Calculated properties

At the HSE06+D3 level, SeOCl2 (P2_1/m) shows a calculated minimum direct energy gap of 4.723 eV.

According to rev-vdW-DF2, AlNi2Y (P6_3/mmc) has an average DOS within approximately ±0.2 eV of the Fermi level of 0.573 states/eV per atom.

At the DFT (r2SCAN) level, HgCd4S4Se (R3m) (remark: without LO-TO splitting) shows a highest-frequency Γ mode without LO–TO splitting of 292 cm⁻¹.

At the SG4 level, In2B3As2Sb3 (R3m) shows a V/N of 21.0 Å3/atom.

According to SOGGA, Ra4TeSeF4 (Cmmm) has a V/N of 26.6 Å3/atom.

At the r2SCAN+D3(BJ) level, HfSe (P4/nmm) shows an average DOS within approximately ±0.4 eV of the Fermi level of 0.434 states/eV per atom and a Γ-point frequency of the computational cell's topmost phonon branch of 227.8 cm⁻¹.

According to v2-sregTM, AlRuBa2O6 (Fm-3m) ([110]–[001] shear strain: +1.5%) (remark: not the ground state) has a maximum spin magnetic moment on a single atom of 1.828 Bohr magnetons.

According to LDA (VWN), BiTiS2 (P-6m2) has an average DOS within approximately ±0.2 eV of the Fermi level of 0.790 states/eV per atom, an average Fermi velocity of 3.567 10⁵ m/s and a maximum spin magnetic moment on a single atom of 0.001 Bohr magnetons.

At the DFT (PBEsol) level, IrFeSrP2 (I-4m2) shows a lowest zone-center optical phonon frequency (negative if imaginary) of 99.84 cm⁻¹.

According to PET-OMat-S+D3(BJ) (machine-learned potential), Ba4LiB3N6 (Im-3m) has a V/N of 17.3 Å3/atom.

At the MACE-MPA-0 (machine-learned potential) level, CuLa2LiO2Se2 (P-4m2) shows a V/N of 18.6 Å3/atom.

At the DFT (r2SCAN) level, Ag2HgSiTeSe3 (Pmn21) shows a Γ-point frequency of the computational cell's topmost phonon branch of 416.4 cm⁻¹ and an E_mix (ref. Ag2HgSiTe4 and Ag2HgSiSe4, both Pmn21) of 13.66 meV per atom.

According to PET-OMat-S (machine-learned potential), Zn2LaP2 (I4/mmm) (at the lattice parameters of LaCu2P2) has a lowest zone-center optical phonon frequency (negative if imaginary) of 111.2 cm⁻¹.

According to hybrid DFT (HSE06), CaSrCs2I2Br4 (I4/mmm) has a V/N of 43.7 Å3/atom.

At the SCAN0 level, Mo3S3Se2Te (Cm) (biaxially strained by -1.5% in the (001) plane) shows a calculated minimum direct energy gap of 2.706 eV.

At the SevenNet-0 (machine-learned potential) level, Al3Ag (Cmcm) shows a formation energy from the elements of -0.01 eV atom⁻¹.